Calculated properties

Calculations on an N atom (in C8H24N4Ta; bonded to 2 C and Ta) of reacted Ta(NMe2)5 (split into C8H24N4Ta (on W) and C2H6N (on W)) on clean W(110) (surface concentration Γ = 0.88 nm⁻²) with PBEsol ΔSCF on r2SCAN+rVV10 geometries (remark: not checked against measurements; other products may be lower; the hole is probably overscreened in this small cell; a charge-transfer final state, so the main line may lie higher) yield a core-level N 1s binding-energy shift (relative to N bonded to 2 C and Ta in gaseous Ta(NMe2)5, a mean over 5 such atoms, after adding the adsorbate-free surface's work function) of 0.10 eV.
With rev-vdW-DF2 with HSE06 band edges, we obtain for substitutional Sc on the Al site in ordered Ga0.25Al0.75P (space group P-43m, cubic) (ordered alloy, chemical potentials referenced to the elemental phases) (remark: not checked against measurements) a defect formation energy at mid-gap of 0.01 eV and a most stable charge state with the Fermi level at midgap of 0.00 e.
With a mean-field microkinetic model on r2SCAN+rVV10//rev-vdW-DF2 (worse than guessing on published processes), we obtain for thermal ALD of ZrSi2 on Si-terminated ZrSi2(021) (axes c < a < b) from Zr(N(CH3)2)4, then SiH3Cl (doses: 10 Pa for 2 s then 100 Pa for 10 s, with 5 s purges) (remark: this model missed its lab check; growth from the precursor alone may be false; the model has no sink for the precursor's carbon, so any that stays limits growth; saturation is unsure, as dense layers rebuild the surface; unlimited, CVD-like growth from an endless supply of gas, off the film's composition, with solid C favoured; the cycles swing, perhaps falsely, and their mean is taken) a net Si gain per ALD cycle at a substrate temperature of 300 °C of 2.4 atoms/nm² and a net Zr gain per ALD cycle at a substrate temperature of 300 °C of 1.8 atoms/nm².
Calculations on antipolar orthorhombic (Pbca) ZrO2 doped with 6.25 cat.% Nd, charge-compensated by oxygen vacancies on 1.56% of the O sites (epitaxially strained to the (001) plane of the polar phase at -2% biaxial strain, in its own lowest-energy orientation, single Zr30Nd2O63 SQS) with DFT-PBEsol (remark: not checked against measurements) yield a shortest pseudocubic lattice parameter of 4.972 Å, an intermediate edge length of the pseudocubic cell of 5.173 Å and a longest edge of the pseudocubic cell of 5.281 Å.
Calculations on the aqueous cleavage of the Al-N bond of AlCl2(H2O)-NHAl(OH)2(H2O) (a cluster model of AlN) by H2O2 (keeping its O-O bond) (+3 explicit H₂O, c(etchant) = 1 mol/L, metal first coordinates the entering group, alternative to the most favorable path found) with PBE0-D3(BJ)/SMD//B3LYP-D4 (remark: this method missed its lab check; the metal has fewer neighbors than in many solids, so may react far more easily than its film; the metal may hold too few waters; ωB97M-V's barriers on metals are below measured ones; forms with a further bridge, which can be much lower, were left out) yield a ΔG‡(25 °C, largest rise from reactants or any earlier minimum) of 81.2 kJ/mol.
Calculations on substitutional Ag on the Ga site in ordered Ga0.5Al0.5Sb (space group P-4m2, tetragonal) (chemically ordered alloy) with r2SCAN+rVV10 yield a nearest-neighbour Ag–Sb distance, charge state 0 of 2.67 Å, an off-center distance of the Ag dopant, charge state 0 of 0.02 Å, a nearest-neighbour Ag–Sb distance, charge state -1 of 2.67 Å, an off-center distance of the Ag dopant, charge state -1 of 0.01 Å, a nearest-neighbour Ag–Sb distance, charge state -2 of 2.67 Å and an off-center distance of the Ag dopant, charge state -2 of 0.02 Å.
Calculations on the etch step (*C)2(*CH)CH + HF(g) + HF(g) → (*C)2(*CH)CF + HF(g) + H2(g) (HF replacing H, with a second HF as the proton's relay) on diamond(100)-(2×1), with one H on each dimer atom (simulation cell of 1.01 nm²) with r2SCAN+rVV10 (remark: the saddle may be that of another motion) yield a C-F distance at the transition state (a bond that the reaction forms) of 3.26 Å, a F-H distance at the transition state (a bond that the reaction forms) of 1.18 Å, a H-H distance at the transition state (a bond that the reaction forms) of 0.76 Å, a F-H bond length at the saddle point, shorter of two broken bonds of 1.11 Å, a F-H bond length at the saddle point, longer of two broken bonds of 1.98 Å and a scissile C–H bond length in the transition structure of 2.70 Å.
Calculations on substitutional Rh on the Zn site in zinc blende ZnS (space group F-43m, cubic) with DD-RSH-CAM yield a PL band width W(300 K) for hole capture by the -1 state of 0.38 eV.
Calculations on O_i in a-In-Ga-Zn-O (In:Ga:Zn = 4:1:1) (site hosting a peroxo group at defect charge 0, one O neighboring Zn at 2.01 Å and In at 2.21 and 2.65 Å, its partner In at 2.20 and 2.26 Å, Fermi level at the bottom of the conduction band, with respect to 1/2 O2) with hybrid DFT (HSE06) (remark: a learned potential made the glass; not checked against measurements, and a related check on crystals missed; one site in one model) yield a ΔE_f (charge -2) of -0.61 eV.
With ωB97M-V//r2SCAN+rVV10 with a CCSD(T) cluster correction, we obtain for the ligand transfer F* + GeCl4 → Cl* + GeFCl3, which hands Cl to a top Si atom (originally bonded to 3 N and 1 F) on β-Si3N4(0001) with 6.0 F and 6.0 NH per nm² (1.50 nm² cell) (remark: not checked against measurements) an adsorption energy before reaction (negative if bound) of -0.42 eV, a reaction energy at infinite separation of both reactants and products of 0.74 eV, a final-state energy before desorption, relative to the separated reactants of 0.23 eV and a desorption energy of the volatile product of 0.51 eV.
Calculations on InMe3 adsorbed on 4H-SiC(000-1), with one H on each top C atom (non-dissociative adsorption, θ = 1.02 nm⁻²) with rev-vdW-DF2//r2SCAN+rVV10 (remark: not checked against measurements) yield an adsorption energy, negative when adsorption is favourable of -0.45 eV.
Calculations on a loss peak (mostly the symmetric C-H stretch of CH2 bonded to two C) in the infrared difference spectrum (after less before, reacting groups only, field normal to the surface, 20 cm-1 line width) of the step O-H* + O-Ru(EtCp)* → (O)2Ru* + EtCpH (earlier: Ru(EtCp)(dmpd) binds at O-H and loses dmpd as Hdmpd; dmpd = 2,4-dimethylpentadienyl) on amorphous SiO2 with 4.1 OH per nm² (1.5 nm² cell) with r2SCAN+rVV10 (remark: not checked against measurements; one small patch, and a learned potential made the glass; the product may have lower forms) yield a magnitude of the negative IR difference peak per cell, as the intensity of one line of equal height of 4.6 km/mol.
Calculations on the reaction SiH3N(CH3)2* → SiH2N(CH3)2* + H* on Ru/Si-terminated CsCl-type RuSi(110) with 3.1 PF3 per nm² preadsorbed (in-plane cell area 0.97 nm²) with rev-vdW-DF2 yield a transition-state Si–H bond length for the bond being broken of 3.31 Å, a magnitude of the imaginary frequency at the transition state in the rigid-slab approximation of 441 cm-1, a net atomic Bader charges summed over the adsorbate in the transition state of -0.05 e and a zero-point energy correction to the forward activation energy of -0.07 eV.
Calculations on substitutional Rh on the Ga site in cubic gallium arsenide (total magnetic moment 1 μB for q = +1 and 2 μB for q = 0) with hybrid DFT (HSE06) (remark: the spin is unsure; such energies were too low in their lab check) yield a vertical emission energy for radiative capture of an electron by the defect in charge state +1 of 0.83 eV, a vertical absorption energy for exciting an electron from the defect at charge 0 to the conduction band of 1.11 eV, a vertical emission energy for radiative hole capture at charge state 0 of 0.24 eV and a vertical hole photoionization energy of the defect in charge state +1 of 0.52 eV.
Calculations on an H atom (neighbours Ga at 1.67 Å (which has 4 O), In at 2.12 Å (4 O); nearest O at 2.55 and 2.66 Å) at an O vacancy holding one H (charge 0; as H on metal; the missing O was bonded to 1 In and 2 Ga; nearest metals Ga at 1.7 Å, In at 2.2 Å, Ga at 2.8 Å, Ga at 2.8 Å and Ga at 3.3 Å) in a-In–Ga–Zn–O with cation ratio In:Ga:Zn = 1:3:2 with DFT (r2SCAN) (remark: a learned potential made the glass; this form is never the stable one in HSE06) yield a site-projected s spin magnetisation (PAW sphere) of 0.002 electrons.
Calculations on cleavage fracture on (001) planes in nickel trialuminide (space group Pnma, orthorhombic) (cementite-type structure, axes c < a < b, cut between atomic planes 1.10 Å apart, with Al outermost on both sides) with DFT (r2SCAN) yield an energy per unit area to pull the two half-crystals rigidly apart by 0.15 Å of 0.100 J/m2, an energy per unit area to pull the two half-crystals rigidly apart by 0.3 Å of 0.332 J/m2, an energy per unit area to pull the two half-crystals rigidly apart by 0.45 Å of 0.631 J/m2, an energy per unit area to pull the two half-crystals rigidly apart by 0.54 Å of 0.822 J/m2, an energy per unit area to pull the two half-crystals rigidly apart by 0.6 Å of 0.950 J/m2 and an energy per unit area to pull the two half-crystals rigidly apart by 0.8 Å of 1.359 J/m2.
Calculations on Y on Hf's site in HfO2 (space group Pca21) (charge 0, spin 1/2, about C1 symmetry, nucleus: Hf with 7 O at 2.02 to 2.22 Å, 2.2 Å from the atom with the most spin) with r2SCAN on HSE06 geometries (remark: a lower, rearranged state exists; the defect's images may have set the spin's place; the electron may be partly the host's own) yield a net unpaired spin inside the atomic Voronoi polyhedron of -0.016 electrons.
With RPBE, we obtain for phosphorus substituting for aluminum at the coincidence interface of Al3Sc(111) with Si-terminated zinc-blende (3C) SiC(111) (Γ = 1/1.16 atoms/nm², 4:13 interface supercell, twisted by 13.9°, SiC lattice strained 4.1% and 4.1%) (remark: the same calculation in r2SCAN missed its lab check; an idealized interface, with no sites tried inside the SiC; the conductor would break within itself first) a change in ideal work of separation per segregant atom, Rice-Wang thermodynamic model, segregant on the Al3Sc fracture surface (negative if embrittling) of -0.12 eV.
Calculations on the reaction Sn-O + NH3 → Sn-NH2 + H-O of one molecule with one Sn-O bond in a-ZnSnO3 (representative Sn–O bond of 2.04 Å, attacked Sn 6-coordinated by O, leaving O bonded to 2 Sn and 1 Zn at 127° and 128° to the bond, reactant complex with the molecule alongside) with r2SCAN+rVV10 (remark: a learned potential made the glass; other bonds change too) yield a Bader charge on Sn at the site of attack of 2.51 e, a Bader charge on the leaving O atom of -1.28 e, a Bader charge on the N atom of the molecule of -1.28 e and a Bader charge of the transferred hydrogen of 0.43 e.
With DFT (r2SCAN), we obtain for a defect pair of substitutional Na on the Zn site and substitutional S on the O site in wurtzite zinc oxide (space group P63mc, hexagonal) (charge +1, atom: O with 1 S at 1.73 Å, 2 Zn at 2.06 to 2.08 Å and 1 Na at 2.19 Å, 1.6 Å from the defect) a net Bader charge on O in the ground state of -1.15 e and a shift in the QTAIM atomic charge of O from its value in the defect-free crystal of 0.12 e.
Calculations on the reaction Ge-Se + NH3 → Ge-NH2 + H-Se of one molecule with one Ge-Se bond in amorphous GeSe (at one 2.43 Å bond picked for a low transition state, with the attacked Ge bonded to 2 Se and 2 Ge, and the leaving Se to 2 Ge at an angle of 94° to the bond) with rev-vdW-DF2 on r2SCAN+rVV10 geometries (remark: the same calculation in r2SCAN+rVV10 missed its lab check on reaction energies; a learned potential made the glass; other bonds change too) yield an overall reaction energy from the free gas molecule and guest-free glass to the product (negative if downhill) of 0.43 eV.
Calculations on a freestanding (101)-oriented rutile GeO2 (P42/mnm) film 6 cation layers thick (2×1 cell (46 Å²), 2 O on each side, each exchanged for 2 F) with r2SCAN+rVV10 (remark: not checked against measurements) yield an interlayer separation Δz between cation planes 1 and 2 (plane 1 at the surface, two-face average) of 2.378 Å, an interlayer separation Δz between cation planes 2 and 3 (plane 1 at the surface, two-face average) of 2.414 Å and an interlayer separation Δz between cation planes 3 and 4 (plane 1 at the surface, two-face average) of 2.405 Å.
With r2SCAN+rVV10, we obtain for a surface F atom (bonded to Al; accepting an H bond from Br; 0.1 Å below the adsorbate-free surface's top heavy atom) beside intact adsorbed HBr on AlN(0001), with three F for every four top Al atoms (coverage 1.00 per nm²) (remark: the slab has an unscreened polarization field; at best metastable, as a reacted form is lower; a bond of the surface opens) a F-Al bond distance of 1.71 Å and an acceptor···H separation in the H bond accepted from Br–H of 1.54 Å.
Calculations on a Ga atom (bonded to 4 O; 3.62 Å from the defect) at an O vacancy (charge +2; the missing O was bonded to 3 Ga; nearest metals Ga at 1.9 Å, Ga at 2.2 Å, Ga at 2.6 Å, In at 2.8 Å and Ga at 3.1 Å) in amorphous In-Ga-O with In:Ga = 1:2 with DFT (r2SCAN) (remark: not checked against measurements; a learned potential made the glass; includes a lasting rearrangement of the glass; without the cell's charged background, about 0.2 eV higher per unit of positive charge; with the core hole its sign may differ) yield an initial-state Ga 1s core-level shift (CLS) from the mean Ga binding energy in the defect-free film of -0.08 eV and an initial-state contribution to the Ga 1s binding energy shift, referenced to the same atom with no defect present of -0.07 eV.
With DFT (r2SCAN), we obtain for the recoil ejection of F from the surface of fluorinated cubic bixbyite In2O3(111) with 3.4 bridging F/nm² (F sitting 0.32 Å below the top atom, 3-fold coordinated to substrate In, kicked straight out along the normal, lateral cell area 1.78 nm², 0 K) (remark: not checked against measurements) a rigid dissociation energy for loss of neutral F (no atoms relaxed) of 5.76 eV.
Calculations on substitutional Hf on the In site in wurtzite indium nitride (space group P63mc, hexagonal) (defect charge +1, concentration 1e20 cm⁻³, carrier-phonon scattering not included) with r2SCAN + T-matrix and Boltzmann transport (remark: this method missed its lab check on dopants that give free carriers; the defect's scattering is probably a little low) yield a mean inverse phonon lifetime at 0.5 THz from defect-induced force-constant changes alone of 0.0034 ns⁻¹, a mean inverse phonon lifetime at 1 THz from defect-induced force-constant changes alone of 0.057 ns⁻¹, a mean inverse phonon lifetime at 1.5 THz from defect-induced force-constant changes alone of 0.32 ns⁻¹, a mean inverse phonon lifetime at 2 THz from defect-induced force-constant changes alone of 1.1 ns⁻¹, a mean inverse phonon lifetime at 3 THz from defect-induced force-constant changes alone of 9.9 ns⁻¹ and a mean inverse phonon lifetime at 4 THz from defect-induced force-constant changes alone of 27 ns⁻¹.
Calculations on Ru(CO)4(ads) → Ru(CO)3(ads) + CO(ads) on O-covered Ru(0001), initial O coverage 7.9 atoms nm⁻² (in-plane cell area 1.02 nm²) with harmonic transition-state theory on RPBE//rev-vdW-DF2 (remark: a ligand is bound by another atom than usual) yield a log10 k_fwd (s⁻¹) at 200 °C of 11.7, a log10 k_fwd (s⁻¹) at 300 °C of 11.9 and a log10 k_fwd (s⁻¹) at 400 °C of 12.0.
With r2SCAN with HSE06 band edges, we obtain for an interstitial Au atom in cubic boron arsenide (space group F-43m, cubic) (dopant-favourable growth limit, μ_Au − μ_Au(elemental) = -0.12 eV) (remark: a lower state may be missing; not checked against measurements) a defect formation energy at the valence band maximum (q = +1) of 6.65 eV, a defect formation energy at the valence band maximum (q = 0) of 7.97 eV and a defect formation energy at mid-gap of 7.56 eV.
With rev-vdW-DF2, we obtain for an ordered monolayer of the carboxylic acid C12H22O2 (R-COOH → RCOO* + ½ H2, R = undec-10-enyl) on bare Ta(110) (3.72 molecules per nm², 2 per cell) (remark: this kind of calculation missed its lab check; a carboxylate has bent over, and binds through its carbon too) a film thickness from the topmost atom of the uncoated substrate to the topmost atom of the monolayer, ignoring hydrogen of 11.2 Å.
Calculations on diffusion of the O vacancy along the Σ3 (112)[1-10] symmetric tilt grain boundary in rock-salt MgO (charge 0) with DFT (r2SCAN) (remark: this method missed its lab check; not relaxed in its magnetic state) yield an energy of the defect at the boundary minus that of the same defect in bulk MgO of -0.81 eV.
Calculations on Al on the As site in zinc blende aluminum arsenide (total magnetic moment 3 μB for q = +1 and 2 μB for q = 0) with HISS (remark: such values missed their lab check) yield a vertical emission energy for radiative capture of an electron by the defect in charge state +1 of 1.08 eV, a vertical absorption energy for exciting an electron from the defect at charge 0 to the conduction band of 1.76 eV, a vertical emission energy for radiative hole capture at charge state 0 of 0.61 eV and a vertical hole photoionization energy of the defect in charge state +1 of 1.30 eV.
With DFT (r2SCAN), we obtain for C on O's site with added H near the interface of amorphous Al2O3 on amorphous InGaZn4O7 (6.6 Å into the amorphous InGaZn4O7 from interface 1) (remark: one site in one model; a nearby site is lower; a lower state of another sort isn't counted; includes a wider rearrangement of the stack; an unsure charge correction; the passivant doesn't stay bonded at the defect; its depth differs with its charge; not checked against measurements) an energy of reaction for passivation, atoms referenced to H2 molecules, Fermi energy at midgap of a-InGaZn4O7 (negative = exothermic) of -1.13 eV.